Calculated properties

LAK on r²SCAN geometries predicts that an O atom (bonded to 3 In and 1 Ga; 3.34 Å from the defect) at an O vacancy holding one H (charge +1; as H on metal; the missing O was bonded to 2 In and 1 Ga; nearest metals Ga at 1.9 Å, In at 2.3 Å, In at 2.6 Å, Zn at 2.8 Å and In at 3.1 Å) in amorphous InGaZnO4 (cooled at 270 K/ps) (remark: such values missed their lab check; a learned potential made the glass) has a C_Q (e²qQ/h) of ¹⁷O of 1.75 MHz.
HSE06 + Boltzmann transport with a constant relaxation time predicts that Al3Ga2Ba3 in P63/mmc, no. 194 (geometry optimized at the r²SCAN level) (remark: the same calculation in r2SCAN missed its lab check on Hall coefficients for a constant mean free path; a component's sign depends on the scattering that is assumed) has an ordinary Hall coefficient for B ∥ a and ωcτ ≪ 1 at 295 K (RH < 0 for electrons) of 5.65 ×10⁻¹⁰ m³/C, a normal Hall coefficient at 295 K in a weak magnetic field parallel to c (negative for n-type conduction) of -6.01 ×10⁻¹⁰ m³/C and an orientationally averaged weak-field ordinary Hall coefficient at 295 K of 1.76 ×10⁻¹⁰ m³/C.